Relaxed structures from a DFT study of SiH2Cl2 adsorbed on bare ZrN(100)

They can include metastable forms and reference structures, such as a clean host or a free molecule. Learned potentials proposed many of the starting structures, and made any amorphous part.

A slab (Cl2H2N52SiZr52), relaxed in r2SCAN+rVV10 with the first 52 atoms held:
109
Lattice="11.6696 0 0 0 11.6696 0 0 0 28" pbc="T T F"
N 0 0 5
Zr 2.244 0.449 5
N 4.488 0.898 5
Zr 6.732 1.347 5
N 8.977 1.795 5
Zr 11.221 2.244 5
N 1.795 2.693 5
Zr 4.04 3.142 5
N 6.284 3.591 5
Zr 8.528 4.04 5
N 10.772 4.488 5
Zr 1.347 4.937 5
N 3.591 5.386 5
Zr 5.835 5.835 5
N 8.079 6.284 5
Zr 10.323 6.732 5
N 0.898 7.181 5
Zr 3.142 7.63 5
N 5.386 8.079 5
Zr 7.63 8.528 5
N 9.874 8.977 5
Zr 0.449 9.425 5
N 2.693 9.874 5
Zr 4.937 10.323 5
N 7.181 10.772 5
Zr 9.425 11.221 5
Zr 0 0 7.289
N 2.244 0.449 7.289
Zr 4.488 0.898 7.289
N 6.732 1.347 7.289
Zr 8.977 1.795 7.289
N 11.221 2.244 7.289
Zr 1.795 2.693 7.289
N 4.04 3.142 7.289
Zr 6.284 3.591 7.289
N 8.528 4.04 7.289
Zr 10.772 4.488 7.289
N 1.347 4.937 7.289
Zr 3.591 5.386 7.289
N 5.835 5.835 7.289
Zr 8.079 6.284 7.289
N 10.323 6.732 7.289
Zr 0.898 7.181 7.289
N 3.142 7.63 7.289
Zr 5.386 8.079 7.289
N 7.63 8.528 7.289
Zr 9.874 8.977 7.289
N 0.449 9.425 7.289
Zr 2.693 9.874 7.289
N 4.937 10.323 7.289
Zr 7.181 10.772 7.289
N 9.425 11.221 7.289
N 0.003 0.001 9.593
Zr 2.235 0.434 9.581
N 4.482 0.895 9.606
Zr 6.733 1.353 9.573
N 8.977 1.793 9.604
Zr 11.221 2.224 9.58
N 1.795 2.697 9.606
Zr 4.048 3.139 9.574
N 6.284 3.591 9.603
Zr 8.52 4.042 9.574
N 10.773 4.484 9.606
Zr 1.346 4.957 9.58
N 3.59 5.389 9.604
Zr 5.835 5.828 9.573
N 8.086 6.286 9.607
Zr 10.333 6.747 9.582
N 0.895 7.18 9.593
Zr 3.125 7.634 9.583
N 5.385 8.08 9.607
Zr 7.644 8.527 9.586
N 9.873 8.981 9.614
Zr 0.449 9.425 9.644
N 2.695 9.87 9.614
Zr 4.924 10.325 9.585
N 7.183 10.771 9.607
Zr 9.442 11.217 9.583
Zr 11.651 0.114 11.825
Zr 4.488 0.908 11.77
Zr 8.963 1.794 11.768
Zr 1.804 2.708 11.769
Zr 6.284 3.591 11.772
Zr 10.764 4.473 11.768
Zr 3.605 5.387 11.768
Zr 8.08 6.273 11.77
Zr 0.917 7.068 11.825
Zr 5.402 8.072 11.771
Zr 9.787 8.963 11.807
Zr 2.781 9.888 11.807
Zr 7.166 10.779 11.771
N 2.257 0.459 11.882
N 6.731 1.355 11.911
N 11.212 2.27 11.903
N 4.049 3.142 11.909
N 8.518 4.04 11.909
N 1.355 4.911 11.902
N 5.837 5.826 11.911
N 10.311 6.722 11.882
N 3.158 7.622 11.882
N 7.622 8.523 11.927
N 4.946 10.328 11.927
N 9.409 11.229 11.882
N 0.449 9.425 12.055
Si 0.45 9.425 13.784
H 10.672 9.136 14.152
H 1.898 9.714 14.151
Cl 0.88 7.286 14.506
Cl 0.02 11.565 14.506

A slab (Cl2H2N52SiZr52), relaxed in r2SCAN+rVV10 with the first 52 atoms held:
109
Lattice="11.6696 0 0 0 11.6696 0 0 0 28" pbc="T T F"
N 0 0 5
Zr 2.244 0.449 5
N 4.488 0.898 5
Zr 6.732 1.347 5
N 8.977 1.795 5
Zr 11.221 2.244 5
N 1.795 2.693 5
Zr 4.04 3.142 5
N 6.284 3.591 5
Zr 8.528 4.04 5
N 10.772 4.488 5
Zr 1.347 4.937 5
N 3.591 5.386 5
Zr 5.835 5.835 5
N 8.079 6.284 5
Zr 10.323 6.732 5
N 0.898 7.181 5
Zr 3.142 7.63 5
N 5.386 8.079 5
Zr 7.63 8.528 5
N 9.874 8.977 5
Zr 0.449 9.425 5
N 2.693 9.874 5
Zr 4.937 10.323 5
N 7.181 10.772 5
Zr 9.425 11.221 5
Zr 0 0 7.289
N 2.244 0.449 7.289
Zr 4.488 0.898 7.289
N 6.732 1.347 7.289
Zr 8.977 1.795 7.289
N 11.221 2.244 7.289
Zr 1.795 2.693 7.289
N 4.04 3.142 7.289
Zr 6.284 3.591 7.289
N 8.528 4.04 7.289
Zr 10.772 4.488 7.289
N 1.347 4.937 7.289
Zr 3.591 5.386 7.289
N 5.835 5.835 7.289
Zr 8.079 6.284 7.289
N 10.323 6.732 7.289
Zr 0.898 7.181 7.289
N 3.142 7.63 7.289
Zr 5.386 8.079 7.289
N 7.63 8.528 7.289
Zr 9.874 8.977 7.289
N 0.449 9.425 7.289
Zr 2.693 9.874 7.289
N 4.937 10.323 7.289
Zr 7.181 10.772 7.289
N 9.425 11.221 7.289
N 0 0.007 9.637
Zr 2.233 0.462 9.586
N 4.48 0.907 9.62
Zr 6.727 1.346 9.582
N 8.983 1.795 9.62
Zr 11.237 2.248 9.564
N 1.796 2.696 9.615
Zr 4.027 3.158 9.577
N 6.281 3.593 9.619
Zr 8.535 4.041 9.589
N 10.784 4.484 9.641
Zr 1.366 4.926 9.585
Zr 5.818 5.829 9.575
N 8.074 6.28 9.62
Zr 10.329 6.724 9.589
N 0.902 7.176 9.627
Zr 3.144 7.612 9.575
N 5.382 8.075 9.62
Zr 7.632 8.524 9.585
N 9.877 8.974 9.611
Zr 0.445 9.435 9.587
N 2.69 9.871 9.622
Zr 4.935 10.323 9.582
N 7.184 10.771 9.609
Zr 9.432 11.22 9.58
N 3.59 5.387 9.658
Zr 4.494 0.89 11.78
Zr 8.964 1.79 11.781
N 11.198 2.236 11.76
Zr 6.285 3.588 11.781
Zr 10.774 4.468 11.848
N 1.353 4.955 11.841
Zr 8.092 6.28 11.781
Zr 0.895 7.183 11.787
N 3.14 7.643 11.849
Zr 5.385 8.082 11.784
Zr 9.875 8.972 11.778
Zr 2.687 9.885 11.779
Zr 7.176 10.771 11.774
Zr 11.656 0.007 11.857
N 2.245 0.446 11.895
N 6.729 1.343 11.916
Zr 1.82 2.695 11.874
N 4.047 3.142 11.871
N 8.528 4.032 11.913
N 5.847 5.837 11.854
N 10.329 6.728 11.922
N 7.63 8.523 11.913
N 0.448 9.431 11.917
N 4.932 10.318 11.918
N 9.413 11.217 11.88
Zr 3.595 5.395 11.997
H 10.971 3.734 14.107
Si 0.55 2.814 14.36
Cl 11.207 0.828 14.548
Cl 3.616 5.514 14.474
H 0.667 3.079 15.83

A slab (Cl2H2N52SiZr52), relaxed in rev-vdW-DF2 with the first 52 atoms held:
109
Lattice="11.6754 0 0 0 11.6754 0 0 0 28.014" pbc="T T F"
N 0 0 5.003
Zr 2.245 0.449 5.003
N 4.49 0.898 5.003
Zr 6.735 1.348 5.003
N 8.982 1.796 5.003
Zr 11.227 2.245 5.003
N 1.796 2.694 5.003
Zr 4.042 3.144 5.003
N 6.287 3.593 5.003
Zr 8.532 4.042 5.003
N 10.777 4.49 5.003
Zr 1.348 4.939 5.003
N 3.593 5.389 5.003
Zr 5.838 5.838 5.003
N 8.083 6.287 5.003
Zr 10.328 6.735 5.003
N 0.898 7.185 5.003
Zr 3.144 7.634 5.003
N 5.389 8.083 5.003
Zr 7.634 8.532 5.003
N 9.879 8.982 5.003
Zr 0.449 9.43 5.003
N 2.694 9.879 5.003
Zr 4.939 10.328 5.003
N 7.185 10.777 5.003
Zr 9.43 11.227 5.003
Zr 0 0 7.293
N 2.245 0.449 7.293
Zr 4.49 0.898 7.293
N 6.735 1.348 7.293
Zr 8.982 1.796 7.293
N 11.227 2.245 7.293
Zr 1.796 2.694 7.293
N 4.042 3.144 7.293
Zr 6.287 3.593 7.293
N 8.532 4.042 7.293
Zr 10.777 4.49 7.293
N 1.348 4.939 7.293
Zr 3.593 5.389 7.293
N 5.838 5.838 7.293
Zr 8.083 6.287 7.293
N 10.328 6.735 7.293
Zr 0.898 7.185 7.293
N 3.144 7.634 7.293
Zr 5.389 8.083 7.293
N 7.634 8.532 7.293
Zr 9.879 8.982 7.293
N 0.449 9.43 7.293
Zr 2.694 9.879 7.293
N 4.939 10.328 7.293
Zr 7.185 10.777 7.293
N 9.43 11.227 7.293
N 0.002 0.002 9.597
Zr 2.236 0.435 9.584
N 4.485 0.895 9.613
Zr 6.737 1.353 9.576
N 8.982 1.794 9.611
Zr 11.227 2.227 9.581
N 1.796 2.697 9.612
Zr 4.048 3.141 9.576
N 6.287 3.593 9.61
Zr 8.525 4.044 9.576
N 10.778 4.487 9.612
Zr 1.346 4.957 9.581
N 3.592 5.391 9.611
Zr 5.837 5.832 9.576
N 8.088 6.289 9.613
Zr 10.338 6.75 9.584
N 0.896 7.183 9.597
Zr 3.127 7.638 9.585
N 5.387 8.084 9.614
Zr 7.645 8.531 9.586
N 9.876 8.985 9.617
Zr 0.449 9.43 9.648
N 2.697 9.876 9.617
Zr 4.928 10.329 9.585
N 7.186 10.776 9.614
Zr 9.446 11.223 9.585
Zr 11.657 0.108 11.83
Zr 4.49 0.909 11.777
Zr 8.968 1.796 11.775
Zr 1.805 2.708 11.775
Zr 6.287 3.592 11.779
Zr 10.769 4.476 11.774
Zr 3.606 5.389 11.775
Zr 8.083 6.277 11.777
Zr 0.917 7.077 11.83
Zr 5.403 8.076 11.778
Zr 9.795 8.967 11.81
Zr 2.779 9.893 11.81
Zr 7.171 10.785 11.778
N 2.257 0.459 11.886
N 6.735 1.355 11.913
N 11.219 2.27 11.901
N 4.051 3.143 11.911
N 8.523 4.042 11.911
N 1.355 4.915 11.901
N 5.839 5.83 11.913
N 10.316 6.726 11.886
N 3.159 7.626 11.886
N 7.626 8.527 11.925
N 4.948 10.333 11.925
N 9.415 11.234 11.886
N 0.449 9.43 12.055
Si 0.45 9.43 13.799
H 10.665 9.139 14.161
H 1.911 9.721 14.16
Cl 0.885 7.271 14.512
Cl 0.016 11.589 14.512

A slab (Cl2H2N52SiZr52), relaxed in vdW-DF2 with the first 52 atoms held:
109
Lattice="11.9497 0 0 0 11.9497 0 0 0 28.672" pbc="T T F"
N 0 0 5.12
Zr 2.298 0.46 5.12
N 4.596 0.92 5.12
Zr 6.894 1.379 5.12
N 9.192 1.838 5.12
Zr 11.49 2.298 5.12
N 1.838 2.758 5.12
Zr 4.137 3.217 5.12
N 6.435 3.677 5.12
Zr 8.733 4.137 5.12
N 11.03 4.596 5.12
Zr 1.379 5.056 5.12
N 3.677 5.515 5.12
Zr 5.975 5.975 5.12
N 8.273 6.435 5.12
Zr 10.571 6.894 5.12
N 0.92 7.353 5.12
Zr 3.217 7.813 5.12
N 5.515 8.273 5.12
Zr 7.813 8.733 5.12
N 10.111 9.192 5.12
Zr 0.46 9.651 5.12
N 2.758 10.111 5.12
Zr 5.056 10.571 5.12
N 7.353 11.03 5.12
Zr 9.651 11.49 5.12
Zr 0 0 7.464
N 2.298 0.46 7.464
Zr 4.596 0.92 7.464
N 6.894 1.379 7.464
Zr 9.192 1.838 7.464
N 11.49 2.298 7.464
Zr 1.838 2.758 7.464
N 4.137 3.217 7.464
Zr 6.435 3.677 7.464
N 8.733 4.137 7.464
Zr 11.03 4.596 7.464
N 1.379 5.056 7.464
Zr 3.677 5.515 7.464
N 5.975 5.975 7.464
Zr 8.273 6.435 7.464
N 10.571 6.894 7.464
Zr 0.92 7.353 7.464
N 3.217 7.813 7.464
Zr 5.515 8.273 7.464
N 7.813 8.733 7.464
Zr 10.111 9.192 7.464
N 0.46 9.651 7.464
Zr 2.758 10.111 7.464
N 5.056 10.571 7.464
Zr 7.353 11.03 7.464
N 9.651 11.49 7.464
N -0.001 0.005 9.829
Zr 2.273 0.43 9.819
Zr 6.897 1.383 9.807
Zr 11.493 2.267 9.817
Zr 4.142 3.212 9.807
Zr 8.727 4.144 9.809
Zr 1.374 5.098 9.812
Zr 5.97 5.971 9.808
Zr 10.603 6.923 9.816
Zr 3.177 7.822 9.818
Zr 7.837 8.731 9.817
N 10.104 9.192 9.847
Zr 0.46 9.646 9.775
N 2.766 10.107 9.847
Zr 5.033 10.571 9.817
Zr 9.686 11.48 9.821
N 4.583 0.912 9.862
N 9.197 1.834 9.857
N 1.835 2.765 9.867
N 6.434 3.677 9.856
N 11.035 4.592 9.872
N 3.671 5.522 9.863
N 8.289 6.441 9.866
N 0.919 7.351 9.856
N 5.511 8.277 9.871
N 7.355 11.026 9.868
Zr 4.584 0.919 12.069
Zr 9.186 1.83 12.065
N 11.49 2.309 12.149
Zr 1.845 2.758 12.066
Zr 6.434 3.678 12.072
Zr 11.027 4.597 12.074
N 1.382 5.032 12.115
Zr 3.681 5.524 12.072
Zr 8.28 6.433 12.069
Zr 5.514 8.269 12.071
Zr 10.106 9.188 12.105
Zr 2.763 10.111 12.105
Zr 7.358 11.035 12.072
Zr 11.939 0.045 12.161
N 2.309 0.476 12.173
N 6.887 1.382 12.178
N 4.141 3.218 12.174
N 8.727 4.135 12.176
N 5.981 5.972 12.18
N 10.563 6.879 12.156
N 3.237 7.806 12.156
N 7.829 8.738 12.165
N 5.041 10.563 12.164
N 9.627 11.499 12.172
Zr 0.935 7.297 12.272
N 0.453 9.681 13.004
Si 0.416 9.848 14.715
Cl 1.022 6.932 14.853
Cl 11.912 0.119 14.968
H 11.195 9.327 15.449
H 1.694 9.827 15.455

A slab (Cl2H2N52SiZr52), relaxed in rev-vdW-DF2 with the first 52 atoms held:
109
Lattice="11.6754 0 0 0 11.6754 0 0 0 28.014" pbc="T T F"
N 0 0 5.003
Zr 2.245 0.449 5.003
N 4.49 0.898 5.003
Zr 6.735 1.348 5.003
N 8.982 1.796 5.003
Zr 11.227 2.245 5.003
N 1.796 2.694 5.003
Zr 4.042 3.144 5.003
N 6.287 3.593 5.003
Zr 8.532 4.042 5.003
N 10.777 4.49 5.003
Zr 1.348 4.939 5.003
N 3.593 5.389 5.003
Zr 5.838 5.838 5.003
N 8.083 6.287 5.003
Zr 10.328 6.735 5.003
N 0.898 7.185 5.003
Zr 3.144 7.634 5.003
N 5.389 8.083 5.003
Zr 7.634 8.532 5.003
N 9.879 8.982 5.003
Zr 0.449 9.43 5.003
N 2.694 9.879 5.003
Zr 4.939 10.328 5.003
N 7.185 10.777 5.003
Zr 9.43 11.227 5.003
Zr 0 0 7.293
N 2.245 0.449 7.293
Zr 4.49 0.898 7.293
N 6.735 1.348 7.293
Zr 8.982 1.796 7.293
N 11.227 2.245 7.293
Zr 1.796 2.694 7.293
N 4.042 3.144 7.293
Zr 6.287 3.593 7.293
N 8.532 4.042 7.293
Zr 10.777 4.49 7.293
N 1.348 4.939 7.293
Zr 3.593 5.389 7.293
N 5.838 5.838 7.293
Zr 8.083 6.287 7.293
N 10.328 6.735 7.293
Zr 0.898 7.185 7.293
N 3.144 7.634 7.293
Zr 5.389 8.083 7.293
N 7.634 8.532 7.293
Zr 9.879 8.982 7.293
N 0.449 9.43 7.293
Zr 2.694 9.879 7.293
N 4.939 10.328 7.293
Zr 7.185 10.777 7.293
N 9.43 11.227 7.293
N 0 0.006 9.637
Zr 2.234 0.462 9.59
N 4.484 0.906 9.624
Zr 6.731 1.347 9.583
N 8.986 1.796 9.622
Zr 11.242 2.249 9.569
N 1.797 2.697 9.612
Zr 4.029 3.16 9.581
N 6.286 3.594 9.622
Zr 8.54 4.043 9.591
N 10.789 4.487 9.64
Zr 1.366 4.929 9.59
Zr 5.821 5.832 9.58
N 8.079 6.283 9.624
Zr 10.335 6.727 9.59
N 0.901 7.181 9.629
Zr 3.145 7.615 9.579
N 5.385 8.08 9.623
Zr 7.635 8.528 9.587
N 9.882 8.977 9.617
Zr 0.446 9.44 9.589
N 2.691 9.876 9.625
Zr 4.936 10.327 9.584
N 7.186 10.776 9.614
Zr 9.437 11.226 9.583
N 3.592 5.389 9.656
Zr 4.495 0.892 11.785
Zr 8.971 1.79 11.785
N 11.204 2.239 11.769
Zr 6.287 3.591 11.785
Zr 8.094 6.283 11.785
Zr 0.897 7.185 11.791
Zr 5.387 8.083 11.788
Zr 9.88 8.978 11.783
Zr 2.688 9.889 11.784
Zr 7.18 10.775 11.779
Zr 11.662 0.009 11.861
N 2.247 0.446 11.901
N 6.732 1.343 11.915
Zr 1.821 2.695 11.868
N 4.051 3.141 11.877
N 8.532 4.034 11.914
Zr 10.779 4.471 11.851
N 1.351 4.956 11.85
N 5.851 5.84 11.862
N 10.333 6.732 11.922
N 3.141 7.647 11.856
N 7.634 8.527 11.914
N 0.448 9.434 11.918
N 4.935 10.324 11.917
N 9.417 11.222 11.884
Zr 3.597 5.396 11.998
H 10.98 3.764 14.093
Si 0.562 2.836 14.359
Cl 11.201 0.83 14.546
Cl 3.614 5.509 14.477
H 0.655 3.105 15.841

A slab (Cl2H2N52SiZr52), relaxed in vdW-DF2 with the first 52 atoms held:
109
Lattice="11.9497 0 0 0 11.9497 0 0 0 28.672" pbc="T T F"
N 0 0 5.12
Zr 2.298 0.46 5.12
N 4.596 0.92 5.12
Zr 6.894 1.379 5.12
N 9.192 1.838 5.12
Zr 11.49 2.298 5.12
N 1.838 2.758 5.12
Zr 4.137 3.217 5.12
N 6.435 3.677 5.12
Zr 8.733 4.137 5.12
N 11.03 4.596 5.12
Zr 1.379 5.056 5.12
N 3.677 5.515 5.12
Zr 5.975 5.975 5.12
N 8.273 6.435 5.12
Zr 10.571 6.894 5.12
N 0.92 7.353 5.12
Zr 3.217 7.813 5.12
N 5.515 8.273 5.12
Zr 7.813 8.733 5.12
N 10.111 9.192 5.12
Zr 0.46 9.651 5.12
N 2.758 10.111 5.12
Zr 5.056 10.571 5.12
N 7.353 11.03 5.12
Zr 9.651 11.49 5.12
Zr 0 0 7.464
N 2.298 0.46 7.464
Zr 4.596 0.92 7.464
N 6.894 1.379 7.464
Zr 9.192 1.838 7.464
N 11.49 2.298 7.464
Zr 1.838 2.758 7.464
N 4.137 3.217 7.464
Zr 6.435 3.677 7.464
N 8.733 4.137 7.464
Zr 11.03 4.596 7.464
N 1.379 5.056 7.464
Zr 3.677 5.515 7.464
N 5.975 5.975 7.464
Zr 8.273 6.435 7.464
N 10.571 6.894 7.464
Zr 0.92 7.353 7.464
N 3.217 7.813 7.464
Zr 5.515 8.273 7.464
N 7.813 8.733 7.464
Zr 10.111 9.192 7.464
N 0.46 9.651 7.464
Zr 2.758 10.111 7.464
N 5.056 10.571 7.464
Zr 7.353 11.03 7.464
N 9.651 11.49 7.464
Zr 2.28 0.483 9.815
Zr 6.891 1.378 9.811
Zr 11.515 2.291 9.818
Zr 4.11 3.238 9.818
Zr 8.732 4.138 9.812
Zr 1.409 5.038 9.817
Zr 5.95 5.969 9.81
Zr 10.576 6.895 9.811
Zr 3.222 7.783 9.808
Zr 7.815 8.733 9.815
Zr 0.456 9.669 9.816
Zr 5.055 10.568 9.812
Zr 9.666 11.493 9.817
N 0.003 0.004 9.873
N 4.586 0.929 9.873
N 9.199 1.841 9.863
N 1.839 2.758 9.85
N 6.426 3.677 9.866
N 11.043 4.591 9.873
N 3.676 5.514 9.897
N 8.264 6.433 9.863
N 0.924 7.351 9.871
N 5.511 8.27 9.863
N 10.115 9.193 9.859
N 2.757 10.109 9.873
N 7.359 11.032 9.857
N 2.311 0.446 12.12
Zr 4.606 0.911 12.073
Zr 9.187 1.843 12.07
N 11.471 2.304 12.12
N 4.142 3.217 12.136
Zr 6.438 3.674 12.073
Zr 11.02 4.603 12.073
N 1.377 5.057 12.139
N 5.981 5.978 12.129
Zr 8.282 6.433 12.07
Zr 0.918 7.353 12.074
N 3.216 7.816 12.13
Zr 5.517 8.278 12.074
Zr 10.112 9.187 12.074
Zr 2.758 10.116 12.07
Zr 7.35 11.034 12.071
N 6.892 1.379 12.186
Zr 1.839 2.759 12.206
N 8.733 4.138 12.187
N 10.573 6.896 12.189
N 7.813 8.731 12.182
N 0.464 9.652 12.169
N 5.054 10.568 12.188
N 9.649 11.491 12.166
Zr 11.947 11.944 12.179
Zr 3.68 5.52 12.322
Cl 3.715 5.558 14.839
Cl 0.176 0.272 14.918
Si 1.501 2.23 15.018
H 2.533 1.658 15.946
H 0.604 2.962 15.972
